Calculated properties

Compound	System	Theory	Remark	Result
dried non-crystalline SiO2 with strained, surface-exposed Si and free OH at an areal density of 1.4 nm⁻²	C atom (in CH3; bonded to 3 H, and to Si of the surface) of reacted InMe3 (split into C2H6In (on O) and CH3 (on Si)), coverage 0.69 per nm²	PBEsol ΔSCF on r²SCAN+rVV10 geometries	its lab check passed, but had no case like this; one small patch, and a learned potential made the glass; the surface is metastable, as it has a lower form; other products may be lower	C 1s XPS binding energy referred to the vacuum level of the surface before adsorption and calibrated to a single measured peak 290.61 eV
clean (0001)-oriented α-Al2O3 surface	C atom (in C2H5; bonded to 2 H and C, and to Al of the surface) of reacted ZnEt2 (split into C2H5Zn (on O) and C2H5 (on Al)), coverage 0.73 per nm²	PBEsol ΔSCF on r²SCAN+rVV10 geometries	its lab check passed, but had no case like this; other products may be lower	C 1s XPS binding energy referred to the vacuum level of the surface before adsorption and calibrated to a single measured peak 287.90 eV
bare Pt(111)	C atom (in CO; bonded to O, and to 3 Pt of the surface) of the adsorbed product of the step Ru(dmbd)(CO)3 → Ru(dmbd)(CO)2* + CO* (dmbd = 2,3-dimethylbutadiene), coverage 0.94 per nm²	PBEsol ΔSCF on r²SCAN+rVV10 geometries	its lab check passed, but had no case like this; the program warned about the relaxation's electronic state; the product may have lower forms	C 1s binding energy (referenced to the Fermi level, calibrated to one measured line) 285.90 eV
hydroxylated monoclinic HfO2(-111) surface (2.3 terminal OH/nm², 2.3 bridging OH/nm²)	C atom (in C9H24HfN3; bonded to 2 H, N and C; one of 3 alike) of the adsorbed product of the step O-H* + Hf(NEtMe)4 → O-Hf(NEtMe)3* + HNEtMe, coverage 0.76 per nm²	HSE06 ΔSCF on r²SCAN+rVV10 geometries	its lab check passed, but had no case like this; the product may have lower forms	C 1s XPS binding energy referred to the vacuum level of the surface before adsorption and calibrated to a single measured peak 290.42 eV
bare Ru(0001) slab	C atom (in C14H17Ru; bonded to 2 H and C, and to 2 Ru of the surface) of the adsorbed product of the step Ru(EtCp)2 → C14H17Ru* + H* (Ru(EtCp)2 dissociates at a C-H bond of an ethyl's CH3), coverage 0.99 per nm²	PBEsol ΔSCF on r²SCAN+rVV10 geometries	its lab check passed, but had no case like this; the product may have lower forms	C 1s binding energy (referenced to the Fermi level, calibrated to one measured line) 284.38 eV
Ge(100)-(2×1) with one OH and one H coadsorbed on each dimer in a non-alternating arrangement along the row	C atom (in C9H24HfN3; bonded to 3 H and N; one of 3 alike) of the adsorbed product of the step O-H* + Hf(NEtMe)4 → O-Hf(NEtMe)3* + HNEtMe, coverage 0.78 per nm²	HSE06 ΔSCF on r²SCAN+rVV10 geometries	its lab check passed, but had no case like this; the product may have lower forms	C 1s XPS binding energy referred to the vacuum level of the surface before adsorption and calibrated to a single measured peak 290.47 eV
gaseous bis(acetylacetonato)tin (Sn(acac)2)	C atom (bonded to 3 H and C; one of 4 alike), isolated molecule	r²SCAN ΔSCF on r²SCAN+rVV10 geometries	-	C 1s binding energy (referenced to the vacuum level, calibrated to one measured line) 290.55 eV; C 1s core-level shift with respect to C bound to 4 H atoms in gaseous CH4 -0.29 eV; C 1s BE shift, initial-state part (reference: C bonded to 4 H in gas-phase CH4) 0.56 eV; final-state contribution to the C 1s core-level shift relative to C bonded to 4 H in gas-phase CH4 -0.85 eV
bare Cu(111) slab	C atom (bonded to H and 2 C; one of 5 alike) of intact adsorbed PhSH, coverage 1.14 per nm²	PBEsol ΔSCF on r²SCAN+rVV10 geometries	its lab check passed, but had no case like this	C 1s binding energy (referenced to the Fermi level, calibrated to one measured line) 284.53 eV
adsorbate-free Si(100) with buckled Si-Si dimers in a p(2×2) arrangement	C atom (bonded to N and 2 C; one of 2 alike) of intact adsorbed benzotriazole, coverage 0.85 per nm²	HSE06 ΔSCF on r²SCAN+rVV10 geometries	its lab check passed, but had no case like this; less sure, as electrons probably drifted into a level that the hole pulls down	C 1s XPS binding energy referred to the vacuum level of the surface before adsorption and calibrated to a single measured peak 291.15 eV
O-covered Mo(110) (0.50 ML, threefold sites, 2×1)	C atom (bonded to O and 2 C, and to Mo of the surface) of intact adsorbed hexafluoroacetylacetone (enol), coverage 0.89 per nm²	RPBE ΔSCF on r²SCAN+rVV10 geometries	its lab check passed, but had no case like this; at best metastable, as a reacted form is lower	C 1s binding energy (referenced to the Fermi level, calibrated to one measured line) 285.73 eV
bare W(110) slab	C atom (bonded to 3 H and Si, and to W of the surface) of intact adsorbed SiMe3(NHSiMe3), coverage 0.88 per nm²	r²SCAN ΔSCF on r²SCAN+rVV10 geometries	its lab check passed, but had no case like this; at best metastable, as a reacted form is lower	C 1s binding energy (referenced to the Fermi level, calibrated to one measured line) 283.92 eV
bare CoSi2(111) slab whose topmost trilayer is Si–Co–Si	C atom (bonded to H, 2 C and Hf; one of 5 alike) of intact adsorbed HfCp(NMe2)3, coverage 0.91 per nm²	r²SCAN ΔSCF on r²SCAN+rVV10 geometries	its lab check passed, but had no case like this; the hole is probably overscreened in this small cell; a charge-transfer final state, so the main line may lie higher	C 1s binding energy (referenced to the Fermi level, calibrated to one measured line) 285.19 eV
bare AlN(10-10)	C atom (in C2H5O; bonded to 2 H, O and C) of reacted EtOH (split into C2H5O (on Al) and H (on N)), coverage 1.08 per nm²	r²SCAN ΔSCF on r²SCAN+rVV10 geometries	its lab check passed, but had no case like this; other products may be lower	C 1s XPS binding energy referred to the vacuum level of the surface before adsorption and calibrated to a single measured peak 290.89 eV
bare RuAl(110) surface	C atom (bonded to O and W; one of 3 alike) of intact adsorbed W(CO)6, coverage 1.00 per nm²	r²SCAN ΔSCF on r²SCAN+rVV10 geometries	its lab check passed, but had no case like this; at best metastable, as a reacted form is lower	C 1s binding energy (referenced to the Fermi level, calibrated to one measured line) 285.89 eV
bare NiAl(110) surface	C atom (bonded to 2 H and 2 C) of intact adsorbed EtCOOH, coverage 1.08 per nm²	RPBE ΔSCF on r²SCAN+rVV10 geometries	its lab check passed, but had no case like this; the hole is probably overscreened in this small cell; a charge-transfer final state, so the main line may lie higher	C 1s binding energy (referenced to the Fermi level, calibrated to one measured line) 286.36 eV
bare Ir(111) slab	C atom (bonded to 3 H and N; one of 8 alike) of intact adsorbed Sn(NMe2)4, coverage 0.98 per nm²	PBEsol ΔSCF on r²SCAN+rVV10 geometries	its lab check passed, but had no case like this; partly dissociated, with a bond stretched by over 18%; at best metastable, as a reacted form is lower; a charge-transfer final state, so the main line may lie higher	C 1s binding energy (referenced to the Fermi level, calibrated to one measured line) 285.05 eV